Computed values

## intermetallic Ta$_2$Ir$_5$Co (Amm2), biaxial ε$_∥$ = -1%, (001) plane
r2SCAN results
longest center-to-vertex distance in the Co coordination polyhedron: 2.815 angstrom
strain along the (001) plane normal: 0.695 %

## CoRuP$_2$ (cobalt ruthenium phosphide) (P2$_1$/m), uniaxial strain ∥ [010]: +1%
r2SCAN results
longest center-to-vertex distance in the Co coordination polyhedron: 2.916 angstrom
mean ε$_{trans}$: -0.268 %

## Co$_5$Ge$_3$ (cobalt germanide) (Cmmm)
PBEsol results
longest center-to-vertex distance in the Co coordination polyhedron: 2.767 angstrom

## Co$_2$Se$_3$ (cobalt selenide) (P2$_1$/m), uniaxial strain ∥ [001]: +1%
r2SCAN results
longest center-to-vertex distance in the Co coordination polyhedron: 2.809 angstrom

## intermetallic Ta$_2$WCo$_5$ (Pmmm), 4 GPa
r2SCAN results
longest center-to-vertex distance in the Co coordination polyhedron: 2.712 angstrom
relative volume variation: -1.441 %

## NiCo$_3$Si$_8$ (nickel cobalt silicide) (Cmmm)
r2SCAN results
longest center-to-vertex distance in the Co coordination polyhedron: 2.308 angstrom

## FeCoNi2 (Pmm2)
PBEsol results
longest center-to-vertex distance in the Co coordination polyhedron: 2.470 angstrom

## CoGe$_2$ (cobalt germanide) (Cmce), uniaxial strain ∥ [100]: -2%
r2SCAN results
longest center-to-vertex distance in the Co coordination polyhedron: 2.486 angstrom
mean ε$_{trans}$: 0.554 %